Computed values

AuCuAl (space group P3m1), fixed AuCuZn cell by r²SCAN => basal-plane ρλ 9.718 10⁻¹⁶ Ω m², ρλ along the c-axis 11.32 10⁻¹⁶ Ω m²
MgSc₃Cu₂ (space group P4/mmm) by r²SCAN => electrical resistivity at 300 K 33.0 uOhm cm
ScZnIn (space group F4̄3m) by GGA-PBEsol => E_form -0.35 eV per atom
K2ZnO2 (space group I4/mmm) by GGA-PBEsol => CBM effective mass 0.61 mₑ